First-principles data

At the r2SCAN meta-GGA level, SrNiIO6 (C2) shows an elastic constant C46 of -18.8 GPa. According to r²SCAN+rVV10, the 121Sb Mössbauer effect in La₆ZnSb₁₅ (Imm2, #44) has an average isomer shift relative to InSb of -0.96 mm/s. At the r2SCAN meta-GGA level, Sc₂MgSn₃ (C2/c, #15) shows a per-atom electron population of the occupied Sc(3d) states of 1.9, a barycentre of the filled part of the Sc 3d band referenced to the Fermi energy of -1.56 eV, a per-atom electron population of the occupied Sn(5s) states of 1.5, a barycentre of the filled part of the Sn 5s band referenced to the Fermi energy of -7.27 eV, a per-atom electron population of the occupied Sn(5p) states of 3.1 and a barycentre of the filled part of the Sn 5p band referenced to the Fermi energy of -2.60 eV. According to r2SCAN meta-GGA, Au₂ZrSn (I4/mmm, #139) has a volume-normalized absorption cross section of a small nanosphere in water (400–700 nm) of 13 μm²/μm³ and a volume-normalized absorption cross section of a small nanosphere in water (700–1350 nm) of 5.1 μm²/μm³. At the r²SCAN+rVV10 level, Sb₃Se₂ (R-3m, #166) shows a real part ε1 of the complex permittivity for 633 nm light of 25 and an ε2 at 633 nm of 24. According to r²SCAN+rVV10 shifted to the HSE06 gap, Fr₄CrTe₄ (I-42m, #121) has an ordinary index no at 589 nm (E ⊥ c) of 2.22 and a RI at 589 nm (along c) of 2.16. At the r2SCAN meta-GGA level, VMoNi₄ (C2/m, #12) shows an elastic constant C46 of 4.7 GPa. At the r2SCAN meta-GGA level, Mg4MnAu5 (P4/mmm) shows an E_form of -0.55 eV/atom. At the r²SCAN+rVV10 level, Ba₃GdTiS₆ (R-3c, #167) shows a splitting between the top valence band and the next same-spin band of 1.33 eV. According to r2SCAN meta-GGA, HfZrCSe (P6₃mc, #186) has a compression modulus of 163 GPa. According to r²SCAN+rVV10 shifted to the HSE06 gap, Ba5In2Sb6 (Pbam) has a calculated offset of the absorption onset above the band gap of 0.49 eV, a photon energy hν at the 10 per micron onset of direct absorption of 1.63 eV, a direct-transition absorption coefficient α(589 nm) of 22 per μm and an ideal solar cell efficiency η (thickness L = 0.5 μm, direct absorption) of 9.2 %. According to r²SCAN+rVV10, Li₄PmHo₃Te₈ (R-3m, #166) has a me* of 0.42 mₑ.